Computed values

[r2SCAN+rVV10 shifted to the HSE06 gap] Li2PoBr6 in P-31m: direct absorption edge (α = 1 μm⁻¹) = 3.49 eV, theoretical offset of the absorption onset above the band gap = 0.02 eV, direct absorption edge (α = 10 μm⁻¹) = 3.62 eV, direct optical absorption coefficient α at λ = 589 nm = 0.00 per μm, limiting efficiency of a 0.5-micrometre-thick solar cell based on the direct absorption spectrum = 1.3 %
[r2SCAN+U shifted to the HSE06 gap] Na2NiV2O4F6·2H2O in P21/c: direct absorption edge (α = 1 μm⁻¹) = 4.22 eV, theoretical offset of the absorption onset above the band gap = 0.10 eV, direct absorption edge (α = 10 μm⁻¹) = 4.80 eV, direct optical absorption coefficient α at λ = 589 nm = 0.00 per μm, limiting efficiency of a 0.5-micrometre-thick solar cell based on the direct absorption spectrum = 0.0 %
[r2SCAN+U+rVV10 shifted to the HSE06 gap] K2LiCrBr6 in P-3m1: direct absorption edge (α = 1 μm⁻¹) = 3.41 eV, theoretical offset of the absorption onset above the band gap = 0.41 eV, direct absorption edge (α = 10 μm⁻¹) = 3.49 eV, direct optical absorption coefficient α at λ = 589 nm = 0.00 per μm, limiting efficiency of a 0.5-micrometre-thick solar cell based on the direct absorption spectrum = 1.6 %
[r2SCAN+U shifted to the HSE06 gap] MgFeV(P2O7)2 in P1: direct absorption edge (α = 1 μm⁻¹) = 2.88 eV, theoretical offset of the absorption onset above the band gap = 0.01 eV, direct absorption edge (α = 10 μm⁻¹) = 4.45 eV, direct optical absorption coefficient α at λ = 589 nm = 0.00 per μm, limiting efficiency of a 0.5-micrometre-thick solar cell based on the direct absorption spectrum = 2.8 %
[r2SCAN+rVV10 shifted to the HSE06 gap] Na3GdBr6 in P21/c: direct absorption edge (α = 1 μm⁻¹) = 5.41 eV, theoretical offset of the absorption onset above the band gap = 0.13 eV, direct absorption edge (α = 10 μm⁻¹) = 6.49 eV, direct optical absorption coefficient α at λ = 589 nm = 0.00 per μm, limiting efficiency of a 0.5-micrometre-thick solar cell based on the direct absorption spectrum = 0.0 %
[r2SCAN shifted to the HSE06 gap] K2NaAlO3 in Cmme: direct absorption edge (α = 1 μm⁻¹) = 5.16 eV, theoretical offset of the absorption onset above the band gap = 0.39 eV, direct absorption edge (α = 10 μm⁻¹) = 6.08 eV, direct optical absorption coefficient α at λ = 589 nm = 0.00 per μm, limiting efficiency of a 0.5-micrometre-thick solar cell based on the direct absorption spectrum = 0.0 %
[r2SCAN shifted to the HSE06 gap] NaCaHoH6 in P-6 (remark: 4f levels left out): direct absorption edge (α = 1 μm⁻¹) = 4.74 eV, theoretical offset of the absorption onset above the band gap = 0.52 eV, direct absorption edge (α = 10 μm⁻¹) = 4.78 eV, direct optical absorption coefficient α at λ = 589 nm = 0.00 per μm, limiting efficiency of a 0.5-micrometre-thick solar cell based on the direct absorption spectrum = 0.0 %
[r2SCAN+U shifted to the HSE06 gap] MnNpTiO6 in P-31c: direct absorption edge (α = 1 μm⁻¹) = 2.75 eV, theoretical offset of the absorption onset above the band gap = 0.11 eV, direct absorption edge (α = 10 μm⁻¹) = 2.92 eV, direct optical absorption coefficient α at λ = 589 nm = 0.00 per μm, limiting efficiency of a 0.5-micrometre-thick solar cell based on the direct absorption spectrum = 7.4 %
[r2SCAN+rVV10 shifted to the HSE06 gap] C16H18 in P21/c: direct absorption edge (α = 1 μm⁻¹) = 5.10 eV, theoretical offset of the absorption onset above the band gap = 0.01 eV, direct absorption edge (α = 10 μm⁻¹) = 5.39 eV, direct optical absorption coefficient α at λ = 589 nm = 0.00 per μm, limiting efficiency of a 0.5-micrometre-thick solar cell based on the direct absorption spectrum = 0.0 %
[r2SCAN shifted to the HSE06 gap] Ti3SnO8 in Immm: direct absorption edge (α = 1 μm⁻¹) = 3.94 eV, theoretical offset of the absorption onset above the band gap = 0.56 eV, direct absorption edge (α = 10 μm⁻¹) = 4.44 eV, direct optical absorption coefficient α at λ = 589 nm = 0.00 per μm, limiting efficiency of a 0.5-micrometre-thick solar cell based on the direct absorption spectrum = 0.2 %
[r2SCAN+rVV10 shifted to the HSE06 gap] C20H26O16Zn2 in P-1: direct absorption edge (α = 1 μm⁻¹) = 4.11 eV, theoretical offset of the absorption onset above the band gap = 0.42 eV, direct absorption edge (α = 10 μm⁻¹) = 4.16 eV, direct optical absorption coefficient α at λ = 589 nm = 0.00 per μm, limiting efficiency of a 0.5-micrometre-thick solar cell based on the direct absorption spectrum = 0.1 %
[r2SCAN+rVV10 shifted to the HSE06 gap] Ba2CaS3 in Immm: direct absorption edge (α = 1 μm⁻¹) = 3.32 eV, theoretical offset of the absorption onset above the band gap = 0.22 eV, direct absorption edge (α = 10 μm⁻¹) = 3.73 eV, direct optical absorption coefficient α at λ = 589 nm = 0.00 per μm, limiting efficiency of a 0.5-micrometre-thick solar cell based on the direct absorption spectrum = 2.0 %
[r2SCAN shifted to the HSE06 gap] BaGa2O(BO3)2 in R32: direct absorption edge (α = 1 μm⁻¹) = 5.84 eV, theoretical offset of the absorption onset above the band gap = 0.11 eV, direct absorption edge (α = 10 μm⁻¹) = 7.41 eV, direct optical absorption coefficient α at λ = 589 nm = 0.00 per μm, limiting efficiency of a 0.5-micrometre-thick solar cell based on the direct absorption spectrum = 0.0 %
[r2SCAN shifted to the HSE06 gap] Nd2HgO4 in C2/m (remark: 4f levels left out): direct absorption edge (α = 1 μm⁻¹) = 4.10 eV, theoretical offset of the absorption onset above the band gap = 0.34 eV, direct absorption edge (α = 10 μm⁻¹) = 4.66 eV, direct optical absorption coefficient α at λ = 589 nm = 0.00 per μm, limiting efficiency of a 0.5-micrometre-thick solar cell based on the direct absorption spectrum = 0.0 %
[r2SCAN shifted to the HSE06 gap+SOC] Na5I4Cl in I4/mmm: direct absorption edge (α = 1 μm⁻¹) = 4.52 eV, theoretical offset of the absorption onset above the band gap = 0.08 eV, direct absorption edge (α = 10 μm⁻¹) = 5.81 eV, direct optical absorption coefficient α at λ = 589 nm = 0.00 per μm, limiting efficiency of a 0.5-micrometre-thick solar cell based on the direct absorption spectrum = 0.0 %
[r2SCAN+rVV10 shifted to the HSE06 gap] C10H16Cl3N5Os in C2/c: direct absorption edge (α = 1 μm⁻¹) = 3.29 eV, theoretical offset of the absorption onset above the band gap = 0.03 eV, direct absorption edge (α = 10 μm⁻¹) = 4.18 eV, direct optical absorption coefficient α at λ = 589 nm = 0.00 per μm, limiting efficiency of a 0.5-micrometre-thick solar cell based on the direct absorption spectrum = 1.2 %
[r2SCAN+rVV10 shifted to the HSE06 gap] BaSr2CaSe4 in P2/m: direct absorption edge (α = 1 μm⁻¹) = 3.33 eV, theoretical offset of the absorption onset above the band gap = 0.42 eV, direct absorption edge (α = 10 μm⁻¹) = 3.65 eV, direct optical absorption coefficient α at λ = 589 nm = 0.00 per μm, limiting efficiency of a 0.5-micrometre-thick solar cell based on the direct absorption spectrum = 2.3 %
[r2SCAN+U+rVV10 shifted to the HSE06 gap] C12H24Ca2CoN6O24 in P-1: direct absorption edge (α = 1 μm⁻¹) = 3.93 eV, theoretical offset of the absorption onset above the band gap = 0.33 eV, direct absorption edge (α = 10 μm⁻¹) = 3.98 eV, direct optical absorption coefficient α at λ = 589 nm = 0.00 per μm, limiting efficiency of a 0.5-micrometre-thick solar cell based on the direct absorption spectrum = 0.2 %
[r2SCAN shifted to the HSE06 gap+SOC] RbK2IF8 in I-4m2: direct absorption edge (α = 1 μm⁻¹) = 5.07 eV, theoretical offset of the absorption onset above the band gap = 0.11 eV, direct absorption edge (α = 10 μm⁻¹) = 5.07 eV, direct optical absorption coefficient α at λ = 589 nm = 0.00 per μm, limiting efficiency of a 0.5-micrometre-thick solar cell based on the direct absorption spectrum = 0.0 %
[r2SCAN shifted to the HSE06 gap] LiBaAgSiS4 in I-4: direct absorption edge (α = 1 μm⁻¹) = 4.00 eV, theoretical offset of the absorption onset above the band gap = 1.00 eV, direct absorption edge (α = 10 μm⁻¹) = 4.17 eV, direct optical absorption coefficient α at λ = 589 nm = 0.00 per μm, limiting efficiency of a 0.5-micrometre-thick solar cell based on the direct absorption spectrum = 0.3 %
[r2SCAN+U shifted to the HSE06 gap] RbCr(C2O4)2·2H2O in C2/m: direct absorption edge (α = 1 μm⁻¹) = 5.30 eV, theoretical offset of the absorption onset above the band gap = 0.31 eV, direct absorption edge (α = 10 μm⁻¹) = 5.54 eV, direct optical absorption coefficient α at λ = 589 nm = 0.00 per μm, limiting efficiency of a 0.5-micrometre-thick solar cell based on the direct absorption spectrum = 0.0 %
[r2SCAN+rVV10 shifted to the HSE06 gap] NaPuBr4 in C2/m: direct absorption edge (α = 1 μm⁻¹) = 3.89 eV, theoretical offset of the absorption onset above the band gap = 0.47 eV, direct absorption edge (α = 10 μm⁻¹) = 5.80 eV, direct optical absorption coefficient α at λ = 589 nm = 0.00 per μm, limiting efficiency of a 0.5-micrometre-thick solar cell based on the direct absorption spectrum = 0.3 %
[r2SCAN+rVV10 shifted to the HSE06 gap] bismoclite (bismuth chloride oxide): direct absorption edge (α = 1 μm⁻¹) = 4.21 eV, theoretical offset of the absorption onset above the band gap = 0.63 eV, direct absorption edge (α = 10 μm⁻¹) = 4.97 eV, direct optical absorption coefficient α at λ = 589 nm = 0.00 per μm, limiting efficiency of a 0.5-micrometre-thick solar cell based on the direct absorption spectrum = 0.0 %
[r2SCAN+U shifted to the HSE06 gap] La2NiSnO6 in P21/c: direct absorption edge (α = 1 μm⁻¹) = 5.15 eV, theoretical offset of the absorption onset above the band gap = 0.38 eV, direct absorption edge (α = 10 μm⁻¹) = 5.83 eV, direct optical absorption coefficient α at λ = 589 nm = 0.00 per μm, limiting efficiency of a 0.5-micrometre-thick solar cell based on the direct absorption spectrum = 0.0 %